Calculated properties

According to r2SCAN+rVV10, monoclinic manganese disulfide (MnS2) in P21/m, no. 11 has a shortest Mn–S bond length of 2.33 Å.
At the r²SCAN level, rhombohedral Ti3CrSe6 in R-3, no. 148 shows a shortest Ti–Se bond length of 2.55 Å and a shortest Cr–Se bond length of 2.58 Å.